First-principles data

compound; functional; remark; electronic contribution to the dielectric constant; relative permittivity εr (static)
amorphous Si37Se63; r2SCAN+rVV10; a learned potential made the glass; 4.92; 6.49
Zn31Zr9.7In3.5O55.8 glass; r2SCAN+rVV10; a learned potential made the glass; 4.26; 16.8
amorphous Si84Zr16 oxynitride with 79% N; r2SCAN+rVV10; a learned potential made the glass; 4.28; 9.97
Hf19.1Zr16.9O48N16 glass; r2SCAN+rVV10; a learned potential made the glass; 5.42; 27.2
amorphous Si oxynitride with 13% N; r2SCAN+rVV10; a learned potential made the glass; 2.37; 4.31
Si25.3Zr5.7B2.7O66.2 glass; r2SCAN+rVV10; "a learned potential made the glass; the cells have voids"; 2.42; 5.01
germanium-antimony-tellurium-selenium glass (15 at.% Ge, 12 at.% Sb, 26 at.% Te and 47 at.% Se); r2SCAN+rVV10; a learned potential made the glass; 9.79; 17.5
amorphous Si56Mg38Al6 oxide; r2SCAN+rVV10; a learned potential made the glass; 2.54; 7.23
Ta20.6Sc11.1O68.3 glass; r2SCAN+rVV10; a learned potential made the glass; 4.37; 20.6
amorphous Ta73Si27 oxide; r2SCAN+rVV10; a learned potential made the glass; 3.53; 12.7
Si35.8Sr6.8O15.5N41.9 glass; r2SCAN+rVV10; a learned potential made the glass; 3.53; 8.50
germanium-tellurium-selenium glass (36 at.% Ge, 42 at.% Te and 22 at.% Se); r2SCAN+rVV10; a learned potential made the glass; 12.2; 19.5
Si21.3O54.7Li24 glass; r2SCAN+rVV10; a learned potential made the glass; 2.39; 6.38
Hf11.9Zr7.5Ta6.6Nb5.3O68.7 glass; r2SCAN+rVV10; a learned potential made the glass; 4.59; 22.6
Sn16.2Ge8.8W6.2O68.8 glass; r2SCAN+rVV10; a learned potential made the glass; 3.76; 12.5
Hf14Te19.3O66.7 glass; r2SCAN+rVV10; a learned potential made the glass; 4.22; 17.4